Task: estimate the r²SCAN+rVV10 result for a Sr3Ti2O7(001) [I4/mmm]/AlP(100) [F-43m] junction.
Answer: W_sep 1.65 J/m^2, shortest nearest-neighbour distance across the interface 1.77 Å and interface dipole barrier -3.81 eV